* gas-phase dissociative ionization e⁻ + PdH(acac) → PdH + acac⁺ (rearranged) + 2 e⁻, acac: acetylacetonato: PBE0-D3(BJ)//ωB97X-D3(BJ) (remark: not checked against measurements) thermodynamic energy threshold E$_{thr}$ at 0 K 10.84 eV
* gas-phase electron-impact dissociative ionization Pd(PF$_3$)$_3$ + e⁻ → PF$_3$⁺ + Pd(PF$_3$)$_2$ + 2e⁻: ωB97M-V//ωB97X-D3(BJ) (remark: not checked against measurements) thermodynamic energy threshold E$_{thr}$ at 0 K 12.36 eV
* gas-phase ion-pair formation e⁻ + MoCl4(NCMe)2 → MoCl3(NCMe)2⁺ + Cl⁻ + e⁻, NCMe: acetonitrile: PBE0-D3(BJ)//ωB97X-D3(BJ) (remark: not checked against measurements) thermodynamic energy threshold E$_{thr}$ at 0 K 5.34 eV
* gas-phase dissociative ionization e⁻ + CH2=CMeCOOMe → CH3OCO + CH3CCH2⁺ + 2 e⁻, parent molecule: methyl methacrylate: ωB97M-V//ωB97X-D3(BJ) thermodynamic energy threshold E$_{thr}$ at 0 K 11.72 eV
* gas-phase dissociative ionization e⁻ + HtBu-amd → CH3C(NH)NC(CH3)3⁺ (rearranged) + tBu + 2 e⁻, parent molecule: N,N'-di-tert-butylacetamidine: r2SCAN-D4//ωB97X-D3(BJ) thermodynamic energy threshold E$_{thr}$ at 0 K 8.25 eV
* reaction CrO$_2$Cl(NH$_2$)(g) + e⁻ → CrO$_2$Cl⁻(g) + NH$_2$(g): B2GP-PLYP-D3(BJ)//ωB97X-D3(BJ) (remark: not checked against measurements; the double hybrid and the other functionals disagree) thermodynamic energy threshold E$_{thr}$ at 0 K 1.12 eV
* DEA reaction of an isolated Ga(SH) molecule yielding Ga⁻ and neutral SH: r2SCAN-D4//ωB97X-D3(BJ) (remark: not checked against measurements; an atom's spin-orbit lowering may be too small) thermodynamic energy threshold E$_{thr}$ at 0 K 3.14 eV
* electron-impact ion-pair formation from gas-phase HfHF$_2$ giving HfF$_2$⁺ and H⁻: PBE0-D3(BJ)//ωB97X-D3(BJ) (remark: not checked against measurements) thermodynamic energy threshold E$_{thr}$ at 0 K 9.98 eV
* electron-impact ion-pair formation from gas-phase GeCl$_3$(NC$_4$H$_8$) giving GeCl$_2$(NC$_4$H$_8$)⁺ and Cl⁻, ligand: pyrrolidino: PBE0-D3(BJ)//ωB97X-D3(BJ) (remark: not checked against measurements) thermodynamic energy threshold E$_{thr}$ at 0 K 7.43 eV
* the gas-phase dissociative electron attachment e⁻ + InH(OMe)2 → InH(OMe)⁻ + OCH3: CCSD(T)//ωB97X-D3(BJ) (remark: not checked against measurements) thermodynamic energy threshold E$_{thr}$ at 0 K 1.35 eV
* the gas-phase dissociative electron attachment e⁻ + GeF2(NH2)2 → GeF2(NH2)⁻ + NH2: B2GP-PLYP-D3(BJ)//ωB97X-D3(BJ) (remark: not checked against measurements) thermodynamic energy threshold E$_{thr}$ at 0 K 1.04 eV
* electron-attachment-induced fragmentation of vapor-phase GeF$_3$Br into GeF$_3$⁻ and neutral Br: r2SCAN-D4//ωB97X-D3(BJ) (remark: not checked against measurements) thermodynamic energy threshold E$_{thr}$ at 0 K -0.24 eV
* gas-phase dissociative electron attachment e⁻ + InMe2(iBu) → InMe2⁻ + iBu: r2SCAN-D4//ωB97X-D3(BJ) (remark: not checked against measurements) thermodynamic energy threshold E$_{thr}$ at 0 K 1.11 eV
* gas-phase dissociative electron attachment e⁻ + MoO2Cl(OEt) → MoO2Cl⁻ + OEt: CCSD(T)//ωB97X-D3(BJ) (remark: not checked against measurements; some of this molecule's thresholds have a large triples correction; a ground state's spin is unsure; a structure keeps a stray imaginary mode) thermodynamic energy threshold E$_{thr}$ at 0 K 1.88 eV
* gas-phase dissociative electron attachment e⁻ + InCl2(StBu) → InCl2 + StBu⁻: PBE0-D3(BJ)//ωB97X-D3(BJ) (remark: not checked against measurements) thermodynamic energy threshold E$_{thr}$ at 0 K 0.92 eV
* electron attachment to an isolated Y(SiH$_3$)Cl$_2$ molecule with dissociation into neutral YCl$_2$ and the SiH$_3$⁻ anion: ωB97M-V//ωB97X-D3(BJ) (remark: not checked against measurements) thermodynamic energy threshold E$_{thr}$ at 0 K 1.07 eV